DFT results

ωB97M-V/SMD//B3LYP-D4 predicts that the aqueous In(OH)2(H2O)-OIn(OH)2(H2O) + HF + H3O⁺ reaction (In–O cleavage, In2O3 cluster model) (3 further explicit waters, etchant at 1 mol/L, its parts already together, a path on which the metal first binds the new group) (remark: this method missed its lab check; the metal has fewer neighbors than in many solids, so may react far more easily than its film; the metal may hold too few waters; ωB97M-V's barriers on metals are below measured ones; forms with a further bridge, which can be much lower, were left out) has a gas-phase electronic energy component of the Gibbs free energy of activation at 25 °C of 30.6 kJ/mol, an implicit solvation contribution to the free energy barrier at 25 °C of 24.0 kJ/mol, a zero-point correction to the Gibbs free energy barrier at 25 °C of 4.7 kJ/mol, a ΔH_therm contribution to ΔG‡(25 °C) of -5.2 kJ/mol and an activation entropy term −TΔS‡ at 25 °C of 10.4 kJ/mol.